Simulation summary

According to r2SCAN, Ca2YRh4Sb3 (space group P-4m2) has an interband imaginary permittivity ε″ at 0.5 eV of 51, an interband imaginary permittivity ε″ at 0.75 eV of 40, an interband imaginary permittivity ε″ at 1 eV of 25, an interband imaginary permittivity ε″ at 1.25 eV of 19, an interband imaginary permittivity ε″ at 1.5 eV of 13 and an interband imaginary permittivity ε″ at 2 eV of 12.
According to r2SCAN, Cm2Zr2O7 (space group Fd-3m) has an energy separation to the next valence band of the same spin of 0.10 eV.
At the r2SCAN+rVV10 level, Cs2MgCdBi2 (space group P-4m2) shows a Mg quadrupolar coupling magnitude of 0.316 MHz, a maximum magnesium nuclear quadrupole resonance (NQR) frequency of 0.095 MHz, a Cd-site V_zz of 0.94 ×10²¹ V/m², a cadmium electric field gradient (EFG) asymmetry parameter of 0.00, a Bi-site V_zz of -21.0 ×10²¹ V/m² and a bismuth electric field gradient (EFG) asymmetry parameter of 0.79.
According to r2SCAN, NiPdPt2 (space group P4/mmm) has an interband imaginary permittivity ε″ at 3 eV of 11 and an interband imaginary permittivity ε″ at 5 eV of 4.8.
At the r2SCAN level, Sr3In9Al2 (space group Immm) shows a 4d-projected local density of states at the Fermi level per eV per strontium atom of 0.35, a 5s-projected local density of states at the Fermi level per eV per indium atom of 0.080, a 5p-projected local density of states at the Fermi level per eV per indium atom of 0.27 and a 3p-projected local density of states at the Fermi level per eV per aluminum atom of 0.25.
According to r2SCAN, Y3Au4Ge2 (space group C2/m) has a NN Au–Ge separation of 2.54 Å, a NN Y–Au separation of 3.08 Å and a NN Y–Ge separation of 3.10 Å.
According to r2SCAN, Pd2Ag3Au2 (space group C2/m) has a DOS at the Fermi level (SOC included) of 0.29 per eV per atom.
At the r2SCAN level, Sr3Pd3Al (space group C2/m) shows a 4d orbital population per Pd atom (occupied states) of 9.6, an occupied Pd 4d band centre relative to E_F of -2.93 eV, a 3p orbital population per Al atom (occupied states) of 2.3 and an occupied Al 3p band centre relative to E_F of -2.65 eV.